A Si dangling bond (backed by three Si, a model of the Pb1 centre) with added S near the interface of interface between SiO$_{2}$ and Si(001) (0.7 Å into the Si from interface 2) was studied in HSE06 (remark: one site in one model; the site was built around H, so may be tight; a lower structure may be missing; the passivant also bonds to other atoms; not checked against measurements), where its passivation reaction energy (negative if exothermic) exchanging atoms with orthorhombic S8 (Fermi level at mid-gap of Si) equals -0.40 eV and its passivation reaction energy (negative if exothermic) from H2S, releasing H2 (Fermi level at mid-gap of Si) equals 0.03 eV. Within HISS, oxygen vacancy with incorporated sulfur near the interface between amorphous HfO$_{2}$ and the amorphous In$_{3}$GaZn$_{2}$O$_{8}$ beneath it (0.1 Å into the amorphous HfO2 from interface 1) (remark: one site in one model; a lower structure may be missing; includes a wider rearrangement of the stack; not checked against measurements) is found to have a passivation reaction energy (negative if exothermic) exchanging atoms with orthorhombic S8 (Fermi level at mid-gap of amorphous In3GaZn2O8) of 0.87 eV and a passivation reaction energy using H$_{2}$S as the source and giving off H$_{2}$ (negative for exothermic), with E$_{F}$ at mid-gap of amorphous In$_{3}$GaZn$_{2}$O$_{8}$ of 1.37 eV. Within HSE06, O vacancy with added S near the amorphous SiO$_{2}$/amorphous InGaZnO$_{4}$ interface (model 2) (1.7 Å into the amorphous SiO2 from interface 1) (remark: one site in one model; includes a wider rearrangement of the stack; not checked against measurements) is found to have a passivation reaction energy (negative if exothermic) exchanging atoms with orthorhombic S8 (Fermi level at mid-gap of amorphous InGaZnO4) of -0.89 eV and a passivation reaction energy using H$_{2}$S as the source and giving off H$_{2}$ (negative for exothermic), with E$_{F}$ at mid-gap of amorphous InGaZnO$_{4}$ of -0.46 eV.